DFT results

1. tetragonal ordered Hf$_{0.125}$Ti$_{0.875}$O$_{2}$ (P$\bar{4}$2m): r2SCAN meta-GGA density 4.54 g/cm³, energy above competing phases 14 meV/atom, cohesive energy 6.90 eV/atom
2. (100) cubic Sc$_{32}$RuBi$_{15}$Sb$_{16}$ surface (Pm$\bar{3}$m): r2SCAN meta-GGA adsorption energy of whole N2 in r2SCAN -2.44 eV
3. tetragonal Nd$_{2}$Pd$_{2}$Pb (P4/mbm), face: (0 0 1): r2SCAN, with faces that a learned potential relaxed and DFT didn't formation energy of a 5 nm particle, from slabs that a learned potential relaxed and DFT didn't -0.632 eV per atom
4. orthorhombic MnCo$_{5}$GeSi (Pmmn): r2SCAN meta-GGA formation energy -0.26 eV per atom